Formula & Space group & Case & Functional & Remark & Result \\
\hline
rocksalt CaTe & Fm-3m & (110) in-plane biaxial strain of +1.5% & MACE-MPA-0+D3(BJ) (machine-learned potential) & - & energy relative to the unstrained cell 3.635 meV/atom; mean in-plane stress, positive in tension 1.212 GPa \\
Ga$_{5}$PAsSb$_{3}$ & R3m & ε_[11-20] = +1%, uniaxial & DFT-PBEsol & - & energy relative to the unstrained cell 0.599 meV/atom; uniaxial stress, positive in tension 0.780 GPa \\
La$_{2}$PdZnAs$_{2}$O$_{2}$ & P-4m2 & +2.4% biaxial strain in (110), no Poisson relaxation & MACE-MPA-0 (machine-learned potential) & - & energy relative to the unstrained cell 11.61 meV/atom; mean in-plane stress, positive in tension 3.932 GPa \\
half-Heusler ZrPtSn & - & ε_[001] = -3%, uniaxial & WC & - & energy relative to the unstrained cell 10.11 meV/atom; uniaxial stress, positive in tension -5.020 GPa \\
BaGaAlSe$_{4}$ & P4/nbm & (001) in-plane biaxial strain of -1.5% & DFT (r2SCAN) & - & energy relative to the unstrained cell 2.546 meV/atom; mean in-plane stress, positive in tension -0.956 GPa \\
GaAlSeS & P3m1 & (0001) in-plane biaxial strain of -2% & DFT (LDA) & - & energy relative to the unstrained cell 7.142 meV/atom; mean in-plane stress, positive in tension -2.619 GPa \\
MgPbSn4Se6 & P2/m & +3.6% shear strain between [001] and [010] & DFT (LDA) & - & energy relative to the unstrained cell 4.809 meV/atom; shear stress 1.700 GPa \\
VPt & P4/mmm & (100) in-plane biaxial strain of +1.5% & MEAM (force field) & - & energy relative to the unstrained cell 11.72 meV/atom; mean in-plane stress, positive in tension 7.849 GPa \\
Sc$_{2}$GaAlN$_{4}$ & P2/m & +2% axial strain along [100] at fixed cross-section & DFT (r2SCAN) & - & energy relative to the unstrained cell 5.295 meV/atom; uniaxial stress, positive in tension 8.556 GPa \\
delta′-Ti$_{2}$N & I4$_{1}$/amd & (001) in-plane biaxial strain of -1% & PET-OMat-S (machine-learned potential) & - & energy relative to the unstrained cell 3.813 meV/atom; mean in-plane stress, positive in tension -4.867 GPa \\
Mg$_{3}$V$_{2}$O$_{8}$ & Cmce & +1% biaxial strain in (001), no Poisson relaxation & DFT (r2SCAN) & - & energy relative to the unstrained cell 1.894 meV/atom; mean in-plane stress, positive in tension 2.698 GPa \\
MgCdZnO3 & P-3m1 & -1% uniaxial strain along [0001] & MACE-MPA-0 (machine-learned potential) & - & energy relative to the unstrained cell 0.718 meV/atom; uniaxial stress, positive in tension -2.061 GPa \\
α-quartz GeO$_{2}$ & - & +3% biaxial strain in (0001), no Poisson relaxation & DFT (r2SCAN) & - & energy relative to the unstrained cell 6.258 meV/atom; mean in-plane stress, positive in tension 2.327 GPa \\
Zn$_{2}$STe & P3m1 & (11-20) in-plane biaxial strain of -2.4% & DFT-PBEsol & - & energy relative to the unstrained cell 9.285 meV/atom; mean in-plane stress, positive in tension -2.627 GPa \\
GaAlNP & P3m1 & ε_[11-20] = -0.75%, uniaxial & rSCAN & doubtful: the cell isn't fully relaxed & energy relative to the unstrained cell 0.450 meV/atom; uniaxial stress, positive in tension -1.341 GPa \\
SnSi$_{3}$ & P3m1 & -3% axial strain along [0001] at fixed cross-section & DFT (r2SCAN) & - & energy relative to the unstrained cell 12.91 meV/atom; uniaxial stress, positive in tension -6.000 GPa \\
Al2AsSb & R3m & +1% uniaxial strain along [11-20] & DFT-PBEsol & - & energy relative to the unstrained cell 0.677 meV/atom; uniaxial stress, positive in tension 0.852 GPa \\
Na$_{2}$CsNbO$_{4}$ & I-42m & -3% biaxial strain in (001), no Poisson relaxation & r2SCAN+D3(BJ) & - & energy relative to the unstrained cell 13.43 meV/atom; mean in-plane stress, positive in tension -4.426 GPa \\
LiTlS & P3m1 & +1.12% shear, axes [0001] and [1-100] & DFT (r2SCAN) & - & energy relative to the unstrained cell 0.025 meV/atom; shear stress 0.025 GPa \\
Pb$_{5}$Se$_{4}$Te & R-3m & (0001) in-plane biaxial strain of -1% & DFT-PBEsol & - & energy relative to the unstrained cell 1.320 meV/atom; mean in-plane stress, positive in tension -0.726 GPa \\
tetragonal PdO & P4$_{2}$/mmc & ε_[001] = +1%, uniaxial & MACE-MPA-0 (machine-learned potential) & - & energy relative to the unstrained cell 0.455 meV/atom; uniaxial stress, positive in tension 1.121 GPa \\
TiAg & Pmma & (010) in-plane biaxial strain of -2.4% & HSE03 & doubtful & energy relative to the unstrained cell 10.68 meV/atom \\
ScAlN$_{2}$ & I4$_{1}$/amd & (110) in-plane biaxial strain of -1.5% & DFT-PBEsol & - & energy relative to the unstrained cell 8.042 meV/atom; mean in-plane stress, positive in tension -8.651 GPa \\
Ga$_{2}$BP$_{3}$ & P3m1 & ε_[0001] = -1.2%, uniaxial & DFT-PBEsol & - & energy relative to the unstrained cell 1.817 meV/atom; uniaxial stress, positive in tension -2.664 GPa \\
Lu$_{2}$PdAg & P4/mmm & ε_[110] = +1.5%, uniaxial & vdW-DF2 & - & energy relative to the unstrained cell 1.346 meV/atom; uniaxial stress, positive in tension 1.197 GPa \\
BaCaS$_{2}$ & R-3m & +1.6% biaxial strain in (0001), no Poisson relaxation & DFT-PBEsol & - & energy relative to the unstrained cell 4.587 meV/atom; mean in-plane stress, positive in tension 1.764 GPa \\
SrNbNO$_{2}$ & I4cm & ε_[110] = +1%, uniaxial & r2SCAN+rVV10 & - & energy relative to the unstrained cell 1.047 meV/atom; uniaxial stress, positive in tension 2.526 GPa \\
CdHg2ZnTe4 & P-4m2 & +2% biaxial strain in the (110) plane, other dimensions held & Stillinger-Weber (force field) & - & energy relative to the unstrained cell 7.684 meV/atom; mean in-plane stress, positive in tension 1.846 GPa \\
MgHg$_{2}$S$_{3}$ & Cc & ε_[010] = +2.4%, uniaxial & MACE-MPA-0 (machine-learned potential) & - & energy relative to the unstrained cell 2.159 meV/atom; uniaxial stress, positive in tension 1.124 GPa \\
AlBN$_{2}$ & Cm & (010) in-plane biaxial strain of +1% & SCAN+rVV10 & - & energy relative to the unstrained cell 2.531 meV/atom; mean in-plane stress, positive in tension 5.231 GPa \\
ScRhTe & F-43m & +1.5% biaxial strain in the (001) plane & PET-MAD-S 1.6+D3(BJ) (machine-learned potential) & - & energy relative to the unstrained cell 5.135 meV/atom; mean in-plane stress, positive in tension 2.660 GPa \\
InAlO$_{3}$ & R3m & +1.5% axial strain along [11-20] at fixed cross-section & DFT (r2SCAN) & - & energy relative to the unstrained cell 2.170 meV/atom; uniaxial stress, positive in tension 4.645 GPa \\